Calculations on the etch step (*O)SiF3 + HCl(g) → *OH + SiClF3(g) (HCl breaking the last Si-O back bond; once the site has reacted with 2 HF) on amorphous SiO2 with 1.4 free OH per nm² (at the Si that starts bonded to F at 1.56, F at 1.57, F at 1.58 and O at 1.59 Å, whose 1.59 Å bond breaks, 1.45 nm² cell) with HSE06-D3(BJ)//r2SCAN+rVV10 with a CCSD(T) cluster correction (remark: not checked against measurements; one patch of a glass that a learned potential made; one site of one small amorphous model; the surface is metastable, as it has a lower form) yield a reactant adsorption energy (negative if bound) of -0.37 eV, an E_rxn (non-interacting products minus non-interacting reactants) of 0.69 eV, a ΔE_rxn from isolated reactants to adsorbed products (before desorption) of 0.17 eV and an energy required to desorb the volatile reaction product of 0.51 eV.
Calculations on the etch step (*Ge)3GeBr + H2O(g) → (*Ge)3Ge(OH) + HBr(g) (H2O replacing Br) on Ge(111):Br with one Br per top Ge (surface unit cell of 1.25 nm²) with r2SCAN+rVV10 (remark: not checked against measurements) yield an adsorption energy before reaction (negative if bound) of -0.16 eV, an energy of the separated products relative to the separated reactants of 0.67 eV, an energy of reaction from the isolated reactants to the adsorbed products, without desorption of 0.35 eV and an energy of the desorbed gaseous product relative to its adsorbed state of 0.31 eV.
Calculations on the reaction O-AlEt2* + H2O2 → O-AlEt(OEt)* + H2O (oxidant's insertion; following O-H* + AlEt3 → O-AlEt2* + C2H6; the grafted Al is bonded to one O and one OH of the surface) on hydroxylated α-Al2O3(0001), with 15.3 bridging OH per nm² (1.37 nm² cell) with ωB97M-V//r2SCAN+rVV10 (remark: not checked against measurements) yield an adsorption energy before reaction (negative if bound) of -0.78 eV, a reaction energy with both reactants and products at infinite separation of -4.50 eV, an energy of reaction from isolated reactants to adsorbed products, before any product desorbs of -4.93 eV and an energy needed to release the adsorbed product into the gas phase of 0.44 eV.
Calculations on the reaction GaCl3(g) → GaCl2* + Cl* (dissociative adsorption) at the two atoms of one dimer (bare Si and bare Si) on otherwise H-passivated Si(001)-2×1 surface (surface cell area 2.36 nm²) with rev-vdW-DF2//r2SCAN+rVV10 (remark: not checked against measurements) yield an adsorption energy before reaction (negative if bound) of -1.56 eV.
With ωB97M-V//r2SCAN+rVV10 with a CCSD(T) cluster correction, we obtain for the etch step (*N)2(*NH)Si(NH2) + HCl(g) → (*N)2(*NH)SiCl + NH3(g) (HCl replacing NH2) on β-Si3N4(0001) with surface densities of 6.0 NH2/nm² and 6.0 NH/nm² (surface unit cell of 1.50 nm²) (remark: not checked against measurements; a proton is already shared or passed in the adsorbed state) an adsorption energy before reaction (negative if bound) of -0.92 eV.